Simulation summary

An isolated sheet of GaTe was studied in PBE+D4, where its E_vac − E_CBM equals 3.79 eV.
A sheet of BiTeCl (-0.8% uniaxial strain along a shortest lattice vector) was studied in HSE06+D3(BJ) (remark: doubtful), where its E_vac − E_CBM equals 3.80 eV.
An isolated sheet of CdSe was studied in PBE, where its E_vac − E_CBM equals 4.64 eV.
Within PBEsol, an isolated sheet of Sn2S3Se (remark: doubtful) is found to have an E_vac − E_CBM of 5.79 eV.
Within PBE, a sheet of W2Se3Te (+1.5% uniaxial strain in its plane, at right angles to a shortest lattice vector) (remark: doubtful) is found to have an E_vac − E_CBM of 3.86 eV.
Within r2SCAN, an isolated sheet of Sn2Ge2P2IBr (-0.75% in-plane biaxial strain) (remark: doubtful) is found to have an E_vac − E_CBM of 4.20 eV.
Within PBEsol, an isolated sheet of PtAsF (+0.75% in-plane uniaxial strain perpendicular to the shortest lattice vector) (remark: doubtful) is found to have an E_vac − E_CBM of 4.22 eV.
Within WC, a sheet of AsI3 is found to have an E_vac − E_CBM of 3.89 eV.
Within r2SCAN, an isolated sheet of GeO is found to have an E_vac − E_CBM of 2.86 eV.
An isolated sheet of Ga3Se2S (+3% in-plane biaxial strain) was studied in PBE, where its E_vac − E_CBM equals 4.50 eV.
Within PBEsol, an isolated sheet of GaTeCl is found to have an E_vac − E_CBM of 4.24 eV.
An isolated sheet of MnBi2S4 (-1% in-plane biaxial strain) was studied in PBEsol, where its E_vac − E_CBM equals 4.68 eV.
An isolated sheet of Hf4SnSe10 was studied in PBEsol, where its E_vac − E_CBM equals 5.37 eV.
Within PBEsol, an isolated sheet of HfTiS4 (+1% in-plane biaxial strain) is found to have an E_vac − E_CBM of 5.69 eV.
An isolated sheet of GeBi2Te4 (+1% in-plane biaxial strain) was studied in r2SCAN (remark: doubtful), where its E_vac − E_CBM equals 4.82 eV.
An isolated sheet of PbSiAs2 was studied in PBE+D3(BJ) (remark: doubtful), where its E_vac − E_CBM equals 3.51 eV.
Within HSE06, an isolated sheet of GeBiSbTe4 (remark: doubtful) is found to have an E_vac − E_CBM of 4.65 eV.
An isolated sheet of HfSSe was studied in HSE06@PBE, where its E_vac − E_CBM equals 4.66 eV.
Within PBE, an isolated sheet of InTe is found to have an E_vac − E_CBM of 4.09 eV.
An isolated sheet of WSSe was studied in LDA (remark: doubtful), where its E_vac − E_CBM equals 4.19 eV.
A sheet of As4Se3S3 (+1% uniaxial strain along a shortest lattice vector) was studied in PBE (remark: doubtful), where its E_vac − E_CBM equals 3.65 eV.
Within PBE, an isolated sheet of W2MoTe6 is found to have an E_vac − E_CBM of 3.56 eV.
Within HSE06, an isolated sheet of HfSnS4 is found to have an E_vac − E_CBM of 6.12 eV.
Within HSE06@PBE, an isolated sheet of Bi2Br3I3 (+1.2% in-plane uniaxial strain perpendicular to the shortest lattice vector) (remark: doubtful) is found to have an E_vac − E_CBM of 3.89 eV.
An isolated sheet of ZrSSe was studied in HSEsol, where its E_vac − E_CBM equals 5.07 eV.
A sheet of PbSe (+2.4% biaxial strain in its plane) was studied in optB88-vdW, where its E_vac − E_CBM equals 3.45 eV.
An isolated sheet of NbReS4 was studied in r2SCAN, where its E_vac − E_CBM equals 4.45 eV.
An isolated sheet of Mo2SeS3 (+1.6% in-plane biaxial strain) was studied in PBEsol, where its E_vac − E_CBM equals 4.45 eV.
Within RPBE, an isolated sheet of CdMgCl4 is found to have an E_vac − E_CBM of 3.83 eV.
Within PBE, a sheet of Ba2SnGeS4 (remark: doubtful) is found to have an E_vac − E_CBM of 2.16 eV.
Within PBE, an isolated sheet of CrCl3 is found to have an E_vac − E_CBM of 4.97 eV.
An isolated sheet of CdCl2 (+0.8% in-plane biaxial strain) was studied in LAK, where its E_vac − E_CBM equals 3.89 eV.